| compound | space group | system | theory | remark | result |
|---|---|---|---|---|---|
| CaZn3Al | I4mm | - | r2SCAN | - | out-of-plane (c-axis) ρλ product 10.31 10⁻¹⁶ Ω m² |
| CuSnZr | P6$_3$mc | +1.5% biaxial strain parallel to (0001) | r2SCAN | doubtful | near-Fermi-level density of states (DOS, window half-width ≈ 0.2 eV) 0.315 states/eV per atom |
| Cu$_3$In$_2$O$_6$Rh | C2/m | - | PBEsol | - | hole eff. mass (directional harmonic avg.) 1.186 m₀; polycrystalline shear modulus in the Voigt-Reuss-Hill approximation 38.94 GPa; polycrystalline Young's modulus (Hill) 107.4 GPa; Γ-point frequency of the computational cell's topmost phonon branch 667.1 1/cm; mixing enthalpy with respect to R-3m CuRhO$_2$ and R-3m CuInO$_2$ -6.449 meV per atom; Voigt-Reuss-Hill Poisson ratio ν$_{VRH}$ 0.379 |
| MgZrN2 | I41/amd | - | PBEsol | - | E$_{form}$ -1.50 eV atom⁻¹ |
| InBiSb2Se2Te4 | Pm | - | r2SCAN+D3(BJ) | - | calculated minimum direct band gap 0.669 eV |
| CoCu$_5$ | P4/mmm | - | r2SCAN+rVV10 | - | near-Fermi-level density of states (DOS, window half-width ≈ 0.2 eV) 0.408 states/eV per atom; spin polarization near the Fermi level -30.61 %; highest spin moment of any atom 1.908 μB |
| BGa$_3$NSb$_3$ | Cm | - | MACE-MPA-0 (machine-learned potential) | doubtful: it relaxed to a cell whose proportions differ from the given one's by over 8% | B$_0$ 33 GPa |
| FrKBrCl | P2/m | - | PET-MAD-S 1.6 (machine-learned potential) | - | E$_{form}$ -2.07 eV atom⁻¹ |